DFT results

compound, system, method, remark, result
Si0.5Ge0.5(100)-2×1 capped with one Cl per dimer atom, "etch step (*Ge)2(*GeCl)SiCl + Cl(g) → (*Ge)2SiCl2 + *GeCl• (Cl• breaking the Si-Ge dimer bond, from the Si side), bonded neighbors of one Si in the initial state: Cl (2.04 Å), Ge (2.38 Å), Ge (2.39 Å), Ge (2.46 Å), lateral cell area 1.22 nm²", r2SCAN+rVV10, one random arrangement of the alloy, Si-Cl distance of the newly formed bond in the product 2.06 Å
otherwise H-terminated GaN(0001) under +3.0% in-plane strain, "reaction NH3(g) + CH3* → NH2* + CH4(g) (exchange with a surface group; the molecule's H atom bonds to the surface group's C atom, and the rest of the molecule stays on the surface) at a surface Ga atom, 0.75 ML H coverage, H on an adjacent Ga, 1.11 nm² surface cell", r2SCAN+rVV10, -, net charge of the reacting Ga atom from Bader analysis of the transition state 1.63 e; net charge of the reacting C atom from Bader analysis of the transition state -0.44 e; net charge of the reacting N atom from Bader analysis of the transition state -1.25 e; net charge of the reacting H atom from Bader analysis of the transition state 0.34 e